Simulation summary

Task: estimate the PBEsol result for lateral S diffusion within the coincidence-lattice interface of Ir(111) on Ti-terminated TiN(111) (matched at 16:13 surface cells, rotated by 13.9°, TiN strained by 0.8% and 0.8%) (remark: the same calculation in r2SCAN missed its lab check; an idealized interface).
Answer: energy of substitutional S relative to the lowest-energy S configuration there 0.07 eV, energy of the S–vacancy complex on Ir sites above the most stable S configuration there 0.00 eV and energy difference between the S interstitial or interstitialcy and the most stable state of S there 0.76 eV

Q: What does PBEsol give for GB diffusion of S in the Σ5 (310)[001] symmetric tilt GB of fcc Au (remark: the same calculation in r2SCAN missed its lab check)?
A: The energy of substitutional S relative to the lowest-energy S configuration there is 0.00 eV, the energy of the S–vacancy complex on Au sites above the most stable S configuration there is 0.17 eV and the energy difference between the S interstitial or interstitialcy and the most stable state of S there is 0.66 eV.

Task: estimate the RPBE result for S diffusion along the coincidence interface of Cu(111) with C-terminated 3C-SiC(-1-1-1) (matched at 13:9 surface cells, rotated by 13.9°, SiC strained by -1.4% and -1.4%) (remark: the same calculation in r2SCAN missed its lab check; an idealized interface).
Answer: energy of substitutional S relative to the lowest-energy S configuration there 0.00 eV and energy of the S–vacancy complex on Cu sites above the most stable S configuration there 0.37 eV